Crystal & Symmetry & System & Method & Remark & Result \\
\hline
BN & F-43m & Si on B's site next to Si on B's site, charge +1, spin 1/2, about C2v symmetry, nucleus: N with 4 B at 1.53 to 1.57 Å, 3.92 Å from the atom with the most spin, mean of 2 alike & r2SCAN on HSE06 geometries & - & quadrupolar coupling constant C_Q for nitrogen-14 -0.27 MHz; integrated spin magnetization in the atom's Voronoi volume 0.006 electrons \\
wurtzite GaN & P63mc & interstitial Au, charge 0, spin 1/2, about C1 symmetry, nucleus: N with 4 Ga at 1.91 to 1.97 Å, 1.91 Å from the atom with the most spin & r2SCAN on HSE06 geometries & - & quadrupolar coupling constant C_Q for nitrogen-14 -1.13 MHz; integrated spin magnetization in the atom's Voronoi volume 0.088 electrons \\
wurtzite AlN & P6₃mc & Ta-on-Al substitution, charge -1, spin 3/2, about Cs symmetry, nucleus: N with 3 Al at 1.82 to 1.86 Å and 1 Ta at 2.08 Å, 2.08 Å from the atom with the most spin, mean of 2 alike & r2SCAN on HSE06 geometries & sensitive to the k-mesh; the sign means little, as η is near 1 & quadrupolar coupling constant C_Q for nitrogen-14 0.20 MHz \\
HfZrO4 & Pc & N on O's site next to N on O's site, polar orthorhombic phase, Hf and Zr in alternate (001) planes, charge +1, spin 1/2, on the O site with 1 Hf and 2 Zr at a mean 2.11 Å and the O site with 1 Hf and 2 Zr at a mean 2.11 Å, about C1 symmetry, nucleus: N with 1 N at 1.36 Å, 2 Zr at 2.19 to 2.20 Å and 2 Hf at 2.34 to 2.90 Å, part of the defect, 1.36 Å from the atom with the most spin & r2SCAN on HSE06 geometries & - & quadrupolar coupling constant C_Q for nitrogen-14 -3.38 MHz; integrated spin magnetization in the atom's Voronoi volume 0.288 electrons \\
β-Si₃N₄ & - & Si–Al complex (Si_{N}–Al_{Si}), charge +1, spin 1/2, on the N site with 3 Si at a mean 1.73 Å, about C1 symmetry, nucleus: N with 2 Si at 1.70 to 1.71 Å and 1 Al at 1.78 Å, 2.94 Å from the atom with the most spin & PBEsol on HSE06 geometries & this charge is never the stable one; the sign means little, as η is near 1 & quadrupolar coupling constant C_Q for nitrogen-14 1.14 MHz \\
C & Fd-3m & N on C's site next to N on C's site, charge +1, spin 1/2, about D3d symmetry, nucleus: N with 3 C at 1.48 Å, part of the defect and with the most spin, mean of 2 alike & r2SCAN on HSE06 geometries & - & quadrupolar coupling constant C_Q for nitrogen-14 -3.32 MHz; integrated spin magnetization in the atom's Voronoi volume 0.421 electrons \\
zircon-type HfSiO₄ & - & P–N complex (P_{Si}–N_{O}), charge +1, spin 1/2, about Cs symmetry, nucleus: N with 1 P at 1.63 Å and 2 Hf at 2.24 to 2.32 Å, part of the defect and with the most spin & r2SCAN on HSE06 geometries & - & quadrupolar coupling constant C_Q for nitrogen-14 5.23 MHz; integrated spin magnetization in the atom's Voronoi volume 0.810 electrons \\
Si₂N₂O & Cmc2₁ & C–B complex (C_{N}–B_{Si}), charge -1, spin 1/2, about C1 symmetry, nucleus: N with 3 Si at 1.72 to 1.73 Å, 2.83 Å from the atom with the most spin & r2SCAN on HSE06 geometries & - & quadrupolar coupling constant C_Q for nitrogen-14 -1.95 MHz; integrated spin magnetization in the atom's Voronoi volume 0.030 electrons \\